Calculated properties

1. TaRuPtPd in Pmmm, no. 47, neutral Pd on the Pt site, 32-atom cell, from the pure elements: GGA-PBEsol formation enthalpy 0.47 eV
2. Pd2AuTe6 in P-31m: HSE DOS within ~0.4 eV of E<sub>F</sub> 0.454 states/eV per atom
3. PtNi<sub>3</sub>Cu<sub>2</sub>Al<sub>4</sub> in P3m1, no. 156, Ga at the Al position (next to 3 Al, 2 Ni and 3 Pt), 1 in 16: GGA-PBEsol DOS within ~0.4 eV of E<sub>F</sub> 0.487 states/eV per atom
4. UCoGa<sub>5</sub> in P4/mmm, no. 123, Ir at the Co position, 1 in 4: HSEsol DOS within ~0.4 eV of E<sub>F</sub> 0.383 states/eV per atom
5. ordered TaVGe<sub>0.5</sub>Si<sub>0.5</sub> in P4mm, no. 99, Nb at the Ta position (next to 4 Ge and 1 Si), 1 in 8: mBEEF DOS within ~0.4 eV of E<sub>F</sub> 0.525 states/eV per atom
6. InAl<sub>2</sub>N<sub>2</sub>As in Cm, no. 8, S at the N position (site 1 of 4), 1 in 12: vdW-DF2 DOS within ~0.4 eV of E<sub>F</sub> 0.082 states/eV per atom
7. L12 YPd<sub>3</sub> in Pm-3m, no. 221: DFT-LDA DOS within ~0.4 eV of E<sub>F</sub> 0.616 states/eV per atom
8. Sc4AsSbBi2 in P2/m, Sn substituting for Bi (site 1 of 2), 1 in 8: r²SCAN+D3(BJ)-ATM DOS within ~0.4 eV of E<sub>F</sub> 0.235 states/eV per atom
9. WGe<sub>2</sub> (tungsten digermanide) in I4/mmm, no. 139: r²SCAN-L DOS within ~0.4 eV of E<sub>F</sub> 0.251 states/eV per atom
10. ordered Hg<sub>0.5</sub>Zn<sub>0.5</sub>S<sub>0.75</sub>Se<sub>0.25</sub> in Cm, no. 8: GGA-PBEsol heat of formation -0.47 eV atom⁻¹
11. NbRuRhAl in P4mm, no. 99: r²SCAN DOS within ~0.2 eV of E<sub>F</sub> 0.601 states/eV per atom, average Fermi velocity 4.301 10⁵ m/s
12. Au<sub>2</sub>Cu<sub>13</sub> in P-1, no. 2: EAM (force field) lowest ω<sub>opt</sub>(Γ) (< 0 if imaginary) 83.41 cm-1